DFT results

At the r²SCAN+rVV10 level, the reaction Ca-O + H2 → Ca-H + H-O of one molecule with one Ca-O bond in amorphous CaMgSi₂O₆ network (at one 2.47 Å bond picked as typical, with the attacked Ca bonded to 5 O, and the leaving O to 1 Si, 2 Mg and 1 Ca at angles of 92°, 97° and 117° to the bond, with the molecule beside it, before it reacts) (remark: a learned potential made the glass) shows a net Bader charge of the calcium atom under attack of 1.62 e, a partial charge (Bader) on the leaving O of -1.63 e, a Bader charge q of the attacking H from the incoming molecule of 0.02 e and a Bader charge of the transferred hydrogen of -0.03 e.